Calculated properties

At the HSE06 hybrid DFT level, Y6SbP2S3 (C2/m) shows a compression modulus of 85 GPa. At the SevenNet-l3i5+D3(BJ) (machine-learned potential) level, Lu$_{4}$SiCCl$_{4}$ (P2/m) shows a compression modulus of 40 GPa. At the SevenNet-l3i5 (machine-learned potential) level, Ti$_{4}$Mo$_{3}$ (R-3m) shows a compression modulus of 178 GPa. According to SevenNet-l3i5 (machine-learned potential), LaScPd$_{5}$PtSi (Cm) has a compression modulus of 132 GPa. According to EAM (force field), Ti$_{2}$TaWCo$_{8}$Ni$_{4}$ (Fmm2) has a compression modulus of 174 GPa. At the DFT (PBEsol) level, CaZn$_{2}$GaAl (Imm2) shows a compression modulus of 66 GPa. According to DFT (PBEsol), CsAuSe$_{2}$S (C2/c) has a compression modulus of 15 GPa. At the SevenNet-l3i5 (machine-learned potential) level, MoPt$_{3}$Ni$_{3}$ (P6$_{3}$/m) shows a compression modulus of 156 GPa. At the MACE-MPA-0 (machine-learned potential) level, MnPb$_{2}$ (I4/mcm) (remark: not the ground state) shows a compression modulus of 44 GPa. At the EAM (force field) level, Ta$_{5}$Mo$_{3}$ (C2/m) shows a compression modulus of 213 GPa. At the SevenNet-l3i5 (machine-learned potential) level, rutile titanium dioxide (P4$_{2}$/mnm) shows a compression modulus of 216 GPa. Experiment gives it a bulk modulus of 215 GPa (rutile). According to PET-OMat-S (machine-learned potential), CoPtCu (I4mm) has a compression modulus of 180 GPa. At the PET-OMat-S (machine-learned potential) level, Ir$_{4}$CoAl$_{5}$ (P4/mmm) shows a compression modulus of 217 GPa. At the MACE-MPA-0 (machine-learned potential) level, Co$_{3}$Cu$_{4}$ (R-3m) shows a compression modulus of 162 GPa. At the EAM (force field) level, Fe$_{9}$PtPd$_{2}$ (P-3m1) shows a compression modulus of 145 GPa. At the DFT (PBEsol) level, Sc$_{5}$PtIn$_{4}$ (P4/mmm) shows a compression modulus of 81 GPa. At the r²SCAN+D3(BJ) level, Rb$_{2}$GeF$_{6}$ (rubidium hexafluorogermanate) (P-3m1) shows a compression modulus of 34 GPa. According to MACE-MPA-0 (machine-learned potential), MnPd$_{4}$Cu$_{2}$Ni$_{2}$ (Imm2) has a compression modulus of 155 GPa. According to SevenNet-l3i5 (machine-learned potential), Ba$_{5}$Sr$_{4}$Mg (P4/mmm) has a compression modulus of 12 GPa. According to EAM (force field), Fe$_{3}$Pt$_{5}$CoNi (Pm) has a compression modulus of 217 GPa. According to PET-OMat-S (machine-learned potential), BaMg$_{2}$AuZn (I4mm) has a compression modulus of 38 GPa. At the MACE-MPA-0 (machine-learned potential) level, Mn$_{3}$CrFe$_{3}$Co$_{4}$Si$_{5}$ (R3m) shows a compression modulus of 190 GPa. According to PET-OMat-S (machine-learned potential), PtPd3Ni4 (I4/mmm) has a compression modulus of 185 GPa. According to MACE-MPA-0 (machine-learned potential), Pb6S2TeSe3 (Cm) has a compression modulus of 41 GPa. According to PET-OMAD-S (machine-learned potential), CaYPt2 (Amm2) has a compression modulus of 86 GPa. At the DFT (PBEsol) level, Ag2CuSe4Sn (I-42m, no. 121) shows a compression modulus of 61 GPa. At the r2SCAN meta-GGA level, V2CoNi2Si4 (I4mm) shows a compression modulus of 182 GPa. According to MACE-MPA-0 (machine-learned potential), Sr2PdNi3As4 (P-4m2) has a compression modulus of 81 GPa. According to DFT (PBEsol), Ta5VMo4 (P4/mmm) has a compression modulus of 236 GPa. According to MACE-MPA-0 (machine-learned potential), BaSr$_{3}$La$_{2}$O$_{6}$ (C2) has a compression modulus of 67 GPa. At the SevenNet-0 (machine-learned potential) level, Au2In6Sn (P-3m1) shows a compression modulus of 40 GPa. At the DFT (PBEsol) level, Y$_{5}$InSe$_{4}$ (I4/m) shows a compression modulus of 76 GPa.